| Formula | Space group | Functional | Result |
|---|---|---|---|
| Sc2RuPtGa4 | Amm2 | DFT (r2SCAN) | interband ε2 (0.5 eV) 89; interband ε2 (0.75 eV) 37; interband ε2 (1 eV) 28; interband ε2 (1.25 eV) 23; interband ε2 (1.5 eV) 20; interband ε2 (2 eV) 16 |
| Ba2CaPtO6 | Fm-3m | DFT (r2SCAN) | interband ε2 (0.5 eV) 3.1; interband ε2 (0.75 eV) 1.3; interband ε2 (1 eV) 2.7; interband ε2 (1.25 eV) 2.9; interband ε2 (1.5 eV) 8.9; interband ε2 (2 eV) 2.1 |
| BaRhSi3 | I4mm | DFT (r2SCAN) | interband ε2 (3 eV) 12; interband ε2 (5 eV) 8.3 |
| Pt8Cu2In | C2/m | DFT (r2SCAN) | interband ε2 (3 eV) 12; interband ε2 (5 eV) 5.1 |
| VCrNiPt | Pmmm | DFT (r2SCAN) | interband ε2 (3 eV) 24; interband ε2 (5 eV) 6.9 |
| TiTaRhIr | I-4m2 | DFT (r2SCAN) | interband ε2 (0.5 eV) 59; interband ε2 (0.75 eV) 26; interband ε2 (1 eV) 17; interband ε2 (1.25 eV) 17; interband ε2 (1.5 eV) 17; interband ε2 (2 eV) 24 |
| NiRhP | P-62m | DFT (r2SCAN) | interband ε2 (0.5 eV) 31; interband ε2 (0.75 eV) 29; interband ε2 (1 eV) 26; interband ε2 (1.25 eV) 26; interband ε2 (1.5 eV) 27; interband ε2 (2 eV) 23 |
| BaNbRhAs2 | I-4m2 | DFT (r2SCAN) | interband ε2 (3 eV) 12; interband ε2 (5 eV) 7.7 |
| Ti2Ni2Pd2InAl | P-4m2 | DFT (r2SCAN) | interband ε2 (3 eV) 17; interband ε2 (5 eV) 9.8 |
| Tb3Se4 | I-43d | DFT (r2SCAN) | interband ε2 (0.5 eV) 14; interband ε2 (0.75 eV) 3.3; interband ε2 (1 eV) 7.5; interband ε2 (1.25 eV) 5.4; interband ε2 (1.5 eV) 2.3; interband ε2 (2 eV) 3.4 |
| YAu2 | Cmcm | DFT (r2SCAN) | interband ε2 (0.5 eV) 65; interband ε2 (0.75 eV) 54; interband ε2 (1 eV) 43; interband ε2 (1.25 eV) 36; interband ε2 (1.5 eV) 26; interband ε2 (2 eV) 10 |
| LaMg2Au4In | R-3m | DFT (r2SCAN) | interband ε2 (3 eV) 8.7; interband ε2 (5 eV) 4.4 |
| NiRhPt6 | P4/mmm | DFT (r2SCAN) | interband ε2 (0.5 eV) 168; interband ε2 (0.75 eV) 82; interband ε2 (1 eV) 54; interband ε2 (1.25 eV) 43; interband ε2 (1.5 eV) 36; interband ε2 (2 eV) 28 |
| Hf3CoTe | P21/m | DFT (r2SCAN) | interband ε2 (0.5 eV) 53; interband ε2 (0.75 eV) 44; interband ε2 (1 eV) 37; interband ε2 (1.25 eV) 30; interband ε2 (1.5 eV) 25; interband ε2 (2 eV) 20 |
| SrPt3Ge | P4/nmm | DFT (r2SCAN) | interband ε2 (3 eV) 10; interband ε2 (5 eV) 5.0 |
| Mg5ZrRh6 | Cmmm | DFT (r2SCAN) | interband ε2 (3 eV) 10; interband ε2 (5 eV) 7.7 |
| La3Pd7Ge2 | I4/mmm | DFT (r2SCAN) | interband ε2 (0.5 eV) 54; interband ε2 (0.75 eV) 21; interband ε2 (1 eV) 15; interband ε2 (1.25 eV) 18; interband ε2 (1.5 eV) 19; interband ε2 (2 eV) 17 |
| Ca6AgGa5 | Cmmm | DFT (r2SCAN) | interband ε2 (0.5 eV) 59; interband ε2 (0.75 eV) 30; interband ε2 (1 eV) 18; interband ε2 (1.25 eV) 15; interband ε2 (1.5 eV) 13; interband ε2 (2 eV) 9.9 |
| BaCa2Au4 | Immm | DFT (r2SCAN) | interband ε2 (3 eV) 6.4; interband ε2 (5 eV) 5.2 |
| YRhPtAu | Pmmm | DFT (r2SCAN) | interband ε2 (0.5 eV) 48; interband ε2 (0.75 eV) 16; interband ε2 (1 eV) 13; interband ε2 (1.25 eV) 19; interband ε2 (1.5 eV) 16; interband ε2 (2 eV) 27 |
| Y2RuPdC | P4/mmm | DFT (r2SCAN) | interband ε2 (0.5 eV) 47; interband ε2 (0.75 eV) 28; interband ε2 (1 eV) 15; interband ε2 (1.25 eV) 19; interband ε2 (1.5 eV) 12; interband ε2 (2 eV) 9.7 |
| Rb(NH3)2Se | C2/c | r2SCAN+rVV10 | interband ε2 (3 eV) 0.95; interband ε2 (5 eV) 0.95 |
| AgPtO3 | Fd-3m | DFT (r2SCAN) | interband ε2 (0.5 eV) 15; interband ε2 (0.75 eV) 6.2; interband ε2 (1 eV) 4.5; interband ε2 (1.25 eV) 8.6; interband ε2 (1.5 eV) 5.9; interband ε2 (2 eV) 1.9 |
| Hf3Co2 | Immm | DFT (r2SCAN) | interband ε2 (0.5 eV) 56; interband ε2 (0.75 eV) 49; interband ε2 (1 eV) 47; interband ε2 (1.25 eV) 35; interband ε2 (1.5 eV) 29; interband ε2 (2 eV) 27 |
| MnPd2Au | P4/mmm | DFT (r2SCAN) | interband ε2 (3 eV) 12; interband ε2 (5 eV) 5.0 |
| Ta3AsTe3 | P63/m | DFT (r2SCAN) | interband ε2 (3 eV) 10; interband ε2 (5 eV) 11 |
| Sc4Ru3Au | P4/mmm | DFT (r2SCAN) | interband ε2 (3 eV) 13; interband ε2 (5 eV) 11 |
| BaSn | Cmcm | DFT (r2SCAN) | interband ε2 (0.5 eV) 14; interband ε2 (0.75 eV) 15; interband ε2 (1 eV) 5.8; interband ε2 (1.25 eV) 4.3; interband ε2 (1.5 eV) 6.3; interband ε2 (2 eV) 15 |
| Ba2RuIrSi2 | P-4m2 | r2SCAN+rVV10 | interband ε2 (3 eV) 8.6; interband ε2 (5 eV) 4.9 |
| Sc2Pt9Ga | P4/mmm | DFT (r2SCAN) | interband ε2 (0.5 eV) 35; interband ε2 (0.75 eV) 39; interband ε2 (1 eV) 38; interband ε2 (1.25 eV) 29; interband ε2 (1.5 eV) 21; interband ε2 (2 eV) 32 |
| ordered Ba0.5Sr0.5Si | Amm2 | DFT (r2SCAN) | interband ε2 (0.5 eV) 13; interband ε2 (0.75 eV) 10; interband ε2 (1 eV) 14; interband ε2 (1.25 eV) 9.9; interband ε2 (1.5 eV) 6.5; interband ε2 (2 eV) 12 |
| Pd5Au6Sn | Immm | DFT (r2SCAN) | interband ε2 (0.5 eV) 94; interband ε2 (0.75 eV) 47; interband ε2 (1 eV) 33; interband ε2 (1.25 eV) 24; interband ε2 (1.5 eV) 21; interband ε2 (2 eV) 15 |